Simulation summary

We ran r2SCAN on LiBiO$_{3}$ [R$\bar{3}$] and found that its bulk elastic modulus is 68 GPa.
We ran r2SCAN on Ti$_{3}$Nb$_{2}$Mn$_{5}$ [P$\bar{3}$m1] and found that its highest magnetic moment on any atom is 2.25 μB, its J$_{s}$ is 0.48 T and its modulus of the electron spin polarization P(E$_{F}$) is 17 %.